Simulation summary

Li2TlGaTe4 in I-4, under uniaxial strain of -1% in the [001] direction by r²SCAN0 -> calculated lowest direct bandgap 2.529 eV
CoPt3 in Pm-3m, +3% biaxial strain in the (001) plane, other dimensions held by HSE06 (remark: without LO-TO splitting) -> highest Γ-point phonon frequency 178 cm-1
titanite-type CaGe2O5 in C2/c, -3% uniaxial strain along [010] by LDA -> strain-induced change in total energy 8.563 meV atom⁻¹, uniaxial stress (+ tensile, − compressive) -8.281 GPa
Pd2InF8 in C2/m, under uniaxial strain of +0.5% in the [010] direction by r2SCAN -> lowest zone-center optical phonon frequency (negative if imaginary) 68.35 cm-1